## SrW4Ge (Amm2)
DFT (r2SCAN) results
magnetization M: 0.00 μ_B/atom

## Ag₂GaBO₄ (P4₂/mcm, #132)
DFT (r2SCAN) results
atomic volume: 12.0 Å³/atom

## MnAuSi2 (P4/mmm)
DFT (r2SCAN) results
magnetization M: 0.07 μ_B/atom

## Ca₃TbAlTi₃O₁₂ (R3, #146)
B3LYP results
ΔH_f: -3.42 eV atom⁻¹

## Al₄GeC₂ (Fd3̄m, #227)
DFT (r2SCAN) results
magnetization M: 0.00 μ_B/atom

## Mn2Ni2GeTe (I-42d)
DFT (r2SCAN) results
bulk modulus K: 113 GPa

## Ti₇Ge (P222, #16)
DFT (r2SCAN) results
magnetization M: 0.00 μ_B/atom

## Zr₄B₃₃ (P3̄m1, #164), no spin
DFT (r2SCAN) results
atomic volume: 8.1 Å³/atom

## BeSn₂N₂ (P2₁, #4)
r2SCAN+rVV10 results
magnetization M: 0.00 μ_B/atom

## HfFe₄P₂ (P4₂/mnm, #136), double counting: fixed, bands: r2scan, kelvin: 600
r2SCAN+DMFT at 600 K with a fixed double counting results
share of the density of states projected onto magnetic ions at the poorer gap edge in dynamical mean-field theory (0 if there is no gap or a wide band sets it): 0.00 %

## CoGaTaS₅ (P1, #1)
r2SCAN+rVV10 results
mass per unit volume: 4.96 g/cm³
energy above the convex hull of competing phases: 93 meV per atom
crystal binding energy relative to isolated atoms: 4.76 eV atom⁻¹

## InGa₃S₆ (P3̄1m, #162)
r2SCAN+rVV10 results
magnetization M: 0.00 μ_B/atom

## LaCo2AlO5 (P1)
r2SCAN+U results
magnetization M: 0.08 μ_B/atom

## MgFe₃Al₂ (P3̄m1, #164)
DFT (r2SCAN) results
bulk modulus K: 98 GPa

## InAl₃N₄ (I4̄2m, #121)
DFT (r2SCAN) results
ΔH_f: -1.19 eV atom⁻¹

## K₆BeSi₈ (Pa3̄, #205)
DFT (r2SCAN) results
atomic volume: 32.1 Å³/atom

## ZnSiO₃ (P6₃/mmc, #194)
DFT (r2SCAN) results
elastic shear modulus: 73 GPa
elastic modulus (E): 196 GPa

## SrRuO₅ (P2₁/c, #14)
DFT (r2SCAN) results
atomic volume: 15.1 Å³/atom

## RuV₂O₇ (Imma, #74)
r2SCAN+rVV10 results
atomic volume: 14.5 Å³/atom

## Fe₇Mo₃O₁₈ (P4₂/mcm, #132)
r2SCAN+U results
ΔH_f: -1.71 eV atom⁻¹

## Mg₂(SO₄)S (I4̄2d, #122)
r2SCAN+rVV10 results
calculated band gap: 5.00 eV

## SrZnAl2S5 (P21)
DFT (r2SCAN) results
ΔH_f: -1.49 eV atom⁻¹

## In2NbO5 (Cm)
DFT (r2SCAN) results
ΔH_f: -2.22 eV atom⁻¹

## Na₁₂Mg₂W₃O₁₇ (P1̄, #2), (011̄) face
r2SCAN+rVV10 results
surface energy: 0.87 J/m²